DFT results

Calculations on a freestanding sheet of ordered MgI<sub>0.75</sub>Br<sub>1.25</sub> with HSE06@PBE yield an electron affinity of 1.90 eV.
With PBEsol, we obtain for neutral v<sub>Sn</sub> (next to 1 C) in Sn<sub>3</sub>CGe<sub>2</sub> in No. 156 (24-atom host supercell) (remark: doubtful: the result may have an error that comes from the set-up or the analysis) a mean outward shift of the defect site's first shell of neighbours of -0.105 Å.
With HSE06@PBE, we obtain for neutral v<sub>C</sub> (site 2 of 5) in ordered Ge<sub>0.4</sub>Si<sub>0.6</sub>C in No. 160 (40-atom host supercell) a computed widest gap near the Fermi level of 1.065 eV and a computed gap between filled and empty levels of 1.065 eV.
Calculations on ordered AlP<sub>0.25</sub>As<sub>0.75</sub> in No. 8 with MACE-MPA-0 (machine-learned potential) (remark: without LO-TO splitting) yield a highest zone-center phonon frequency of 389 cm-1.